Simulation summary

[PET-MAD-S 1.6 (machine-learned potential)] SSe2Sn3 (#63): energy relative to the I4/mmm ordering = -3.744 meV atom⁻¹
[GFN1-xTB (tight binding)] Co2NiSi6 (Cmcm): energy relative to the I4/mmm ordering = -1.744 meV atom⁻¹
[DFT (PBE)] Pd2Pt (#63): energy relative to the I4/mmm ordering = -4.981 meV atom⁻¹
[RPBE] Pb4S3Se (#47) (remark: doubtful: it includes the strain energy of another functional's geometry): energy relative to the I4/mmm ordering = -0.980 meV atom⁻¹
[DFT (PBEsol)] Al2Mg (#65) (remark: doubtful: it includes the strain energy of another functional's geometry): energy relative to the I4/mmm ordering = -7.418 meV atom⁻¹
[DFT-LDA] FeNi2 (#65) (remark: doubtful: it includes the strain energy of another functional's geometry): energy relative to the I4/mmm ordering = -20.28 meV atom⁻¹
[DFT (PBEsol)] Al6Cu2Ru (#65) (remark: doubtful): energy relative to the I4/mmm ordering = -2.554 meV atom⁻¹
[DFT-LDA] HfN4TiZr2 (#22) (remark: doubtful: it includes the strain energy of another functional's geometry): energy relative to the I4/mmm ordering = -4.202 meV atom⁻¹